Computed values

VNi3Se4 (P-42m)
functional: PET-OMat-S (machine-learned potential)
lowest optical phonon at the zone centre (negative if imaginary): 57.41 cm⁻¹

K1 La1 S1 Se1 (R3m)
functional: GGA-PBEsol
elastic Debye temperature: 250.2 K